Calculated properties

DFT-r2SCAN run on ScMgPt4Si2 (Amm2) finished: shear modulus = 64.9 GPa, Young's modulus = 173 GPa, Poisson ratio = 0.33, density = 12 g/cm³, hydrostatic bulk modulus = 171 GPa, universal anisotropy index = 1.2
r2SCAN+rVV10 run on KBiGeS3 (P21/m) finished: electrons per atom (filled shells, K 3p) = 6.0, band centre from the valence band top (filled shells, K 3p) = -13.90 eV, electrons per atom (filled shells, Bi 6s) = 2.0, band centre from the valence band top (filled shells, Bi 6s) = -10.16 eV, electrons per atom (filled shells, Bi 6p) = 2.1, electrons per atom (filled shells, Ge 4s) = 1.6
DFT-r2SCAN run on AcHgIO6 (P312) finished: energy above hull = 0.0 meV/atom, cohesive energy = 3.82 eV/atom, density = 7.64 g/cm³, formation energy with spin-orbit coupling = -1.329 eV/atom
DFT-r2SCAN run on RaZrSi3O9 (P-6c2) finished: energy above hull = 0.0 meV/atom, cohesive energy = 6.62 eV/atom, density = 4.42 g/cm³, formation energy with spin-orbit coupling = -3.277 eV/atom
DFT-r2SCAN run on ScRu6As4 (P-6m2) finished: absorption of a small sphere in water (400 to 700 nm) = 12 μm²/μm³, absorption of a small sphere in water (700 to 1350 nm) = 4.0 μm²/μm³
DFT-r2SCAN run on Ce2YSc3P6 (C2/m) finished: magnetisation = 0.067 T, spin polarisation at Fermi level = 81 %
DFT-r2SCAN run on Pb2HfTiO6 (I4mm) finished: calculated least direct gap with spin-orbit coupling = 2.95 eV
DFT-r2SCAN run on Mg2Ni3IrSi4 (P-4m2) finished: formation energy = -0.49 eV per atom